triclinic FeMgPO5 [P1] by GGA-PBEsol (remark: doubtful: it relaxed to a cell whose proportions differ from the given one's by over 8%) → largest local magnetic moment (spin contribution) 3.484 Bohr magnetons
orthorhombic ordered Cu2MgSi0.5Ge0.5Se4 [Amm2] by GGA-PBEsol → volume 22.0 Å³/atom
Cu2SiS3, slab model of the (010) surface, thickness t ≈ 11 Å (ordered-cell indices) by HSE → calculated VBM–CBM gap 1.25 eV
tetragonal Cu2PtCo [P4mm], (1 1 0) surface, thickness t = 5.6 Å by PBEsol+DMFT → calculated VBM–CBM gap 0.00 eV
cubic AlIr7 [Fm-3m], neutral iridium vacancy (V_Ir) (next to 12 Ir), 32 atoms per supercell by r²SCAN → average displacement of first-nearest-neighbor atoms away from the defect site -0.003 Å, greatest distance moved by any host atom 0.004 Å
M-YTaO4 [C2/c], (110) surface, 4.7 Å film by PET-OMat-S (machine-learned potential) → E_surf 0.93 J m-2
orthorhombic ordered Mg0.5Cd0.5O [Pmmn], (0 1 0) surface, thickness t = 9.0 Å by r²SCAN → CBM depth below vacuum 3.26 eV
ST12 Ge by r²SCAN → bulk modulus B0 64 GPa; vs measured: bulk modulus = 76 GPa (Ge-III, st12, pressure derivative fixed at 5, compression)
MnTa, slab model of the (110) surface, ≈13 Å thick, Mn → Ru substitution at the outermost Mn sites by WC → N(E) within ~0.2 eV of EF 0.550 states/eV per atom
HfTiN [P3m1], neutral Hf vacancy, 27-atom cell, from the pure elements by SG4 (remark: doubtful: it includes the strain energy of another functional's geometry) → ΔEf 3.88 eV
rhombohedral AuCsF6 [R-3m], (11-20) surface, thickness t = 4.0 Å by PET-MAD-S 1.6 (machine-learned potential) → E_surf 0.11 J m-2
HfTa4Nb5 [P4/mmm] by PET-OMat-S (machine-learned potential) → minimum optical phonon frequency ω_min at the Γ point (imaginary modes negative) 19.27 cm⁻¹
rhombohedral Cu2NiBa [R3m], (11-20) surface, thickness t = 4.2 Å by HSE → E_vac − EF 3.25 eV
AlAu6MgBa2, slab model of the (11-20) surface, ≈10-Å-thick layer with the outermost Au substituted by Cu, indices in the ordered crystal's lattice basis by GGA-PBEsol → N(E) within ~0.2 eV of EF 0.458 states/eV per atom
orthorhombic Sn4Cu6Pd5Co [Fmmm] by HSE → N(E) within ~0.4 eV of EF 0.300 states/eV per atom, spin polarisation of the electronic states near the Fermi level 0.62 %, largest local magnetic moment (spin contribution) 1.987 Bohr magnetons
rhombohedral BiIn5Au6 [R32] by HSE → volume 23.0 Å³/atom